Calculated properties

Task: estimate the PBEsol result for Ti2PbSrO6 (Amm2) (under biaxial strain of -3% in the (001) plane).
Answer: total energy per atom referenced to zero strain 9.862 meV per atom and direction-averaged in-plane stress σ_ip (positive for tension) -2.431 GPa